Computed values

K₂MnI₆ (space group #225) by r²SCAN → magnetization M 0.3 μ_B/atom
(100)-oriented LaNbPO surface (space group #129), d_slab = 10.0 Å by MS0 → N(E) within ~0.2 eV of E_F 0.451 states/eV per atom
MgZn₆O₇ (space group #160) by PBE0 → calculated largest gap near E_F 3.291 eV, calculated energy separation between the highest filled and lowest empty states 3.291 eV
(112̄0)-oriented MgLa₂SnO₆ surface (space group #148), d_slab = 11.4 Å by GGA-PBEsol → surface formation energy 1.1 J/m²
TiMoSi₃C₅ (space group #156), Nb_Mo center, substituted fraction x = 1/4 by GGA-PBEsol (remark: doubtful: the average over energy may be far from the value at the Fermi level itself, and can even change the other way) → N(E) within ~0.4 eV of E_F 0.298 states/eV per atom
Sc₂Mn₂CSi₂ (space group #139), Scᵢ× center, 35-atom supercell, referenced to the pure elements by SevenNet-l3i5 (machine-learned potential) → ΔE_f 2.9 eV
BaIn₂Te₄ (space group #97), V_Te× center, 28-atom supercell by r²SCAN → calculated largest gap near E_F 1.089 eV, calculated energy separation between the highest filled and lowest empty states 1.089 eV
ZrNbCN (space group #25), V_Zr× center (next to 4 C and 2 N), 32-atom supercell by optB88-vdW → N(E) within ~0.4 eV of E_F 0.314 states/eV per atom
Sc₄ZrNi₂Bi (space group #69), Mg_Bi center, substituted fraction x = 1/4 by r²SCAN → N(E) within ~0.4 eV of E_F 0.999 states/eV per atom
Ru2CoNi (space group R-3m) by HSE → magnetization M 1.3 μ_B/atom
SrCaHgP2 (space group Cmc21), (110) surface, 12.3 Å film by vdW-DF3-opt1 → ionization potential (IP) 3.3 eV
Al₂SSe₂ (space group #109), V_Al× center, 30-atom supercell, referenced to the pure elements by DFT-LDA → ΔE_f 3.6 eV
Sr₆Pt₂Au (space group #162) by HISS → N(E) within ~0.2 eV of E_F 0.450 states/eV per atom
SrMg₂Rh₂ (space group #139), Li_Mg center, substituted fraction x = 1/10 by HSE → substitution energy E_sub 1.0 eV
UOTe (space group #129), S_O center, substituted fraction x = 1/8 by HSE (remark: doubtful: it includes the strain energy of another functional's geometry) → substitution energy E_sub 4.1 eV
TaSi2C3 (space group I-4m2) by r²SCAN → lattice parameter a 3.176 angstrom, lattice constant c 13.87 angstrom
RhSn2 (space group Fm-3m), (111) surface, 10.9 Å film by r²SCAN → surface formation energy 0.8 J/m²
ScIn₄AlN₆ (space group #156) by r²SCAN → lattice parameter a 3.464 angstrom, lattice constant c 16.77 angstrom
TiNb₂WC₂ (space group #6), O_C center (next to 5 Nb and 1 Ti), substituted fraction x = 1/8 by r²SCAN → substitution energy E_sub -2.7 eV
Ti₅Te₄ (space group #87), Br_Te center, substituted fraction x = 1/12 by r2SCAN+rVV10 → N(E) within ~0.4 eV of E_F 0.804 states/eV per atom
(110)-oriented BaPdS₂ surface (space group #63), d_slab = 11.3 Å by GGA-PBEsol → surface formation energy 0.4 J/m²
Ba₂Mg₄Sn₃Ge (space group #21), Cd_Mg center (site 3 of 3), substituted fraction x = 1/12 by SOGGA11 → N(E) within ~0.4 eV of E_F 0.292 states/eV per atom
KNa2VO4 (space group I-42m), (100) surface, 8.6 Å film by r2SCAN+rVV10 → surface formation energy 0.7 J/m²
(100)-oriented Ba₂CdAsBi surface (space group #36), d_slab = 4.7 Å by r²SCAN → ionization potential (IP) 2.5 eV
Fe2Pt2Pd5 (space group C2/m) by HSE (remark: doubtful: it includes the strain energy of another functional's geometry) → formation energy per atom -0.3 eV atom⁻¹
(112̄0)-oriented NaYSSe surface (space group #160), d_slab = 6.0 Å by GGA-PBEsol → ionization potential (IP) 4.5 eV
La2CdZnSb2O2 (space group P-4m2) by r²SCAN → calculated bandgap 0.6 eV
La5In3 (space group I4/mcm), (101) surface, 11.0 Å film by GGA-PBEsol → surface formation energy 0.9 J/m²
(112̄0)-oriented ordered Cd₀.₂₅Zn₀.₇₅S surface (space group #160), d_slab = 7.7 Å by r²SCAN → surface formation energy 0.4 J/m²
Cd₂Zn₄S₃Se₃ (space group #6), V_S× center (site 2 of 3), 24-atom supercell, referenced to the pure elements by HSE (remark: doubtful: it includes the strain energy of another functional's geometry) → ΔE_f 3.4 eV
SrW₂O₆ (space group #12), V_O× center (site 1 of 2), 27-atom supercell by DD-r2SCANH → calculated largest gap near E_F 2.084 eV, calculated energy separation between the highest filled and lowest empty states 2.084 eV
ZrTi2PtSi4 (space group Pm), Ag substituting for Pt, 1 in 4 by r2SCAN-L (remark: doubtful: it includes the strain energy of another functional's geometry) → substitution energy E_sub 1.2 eV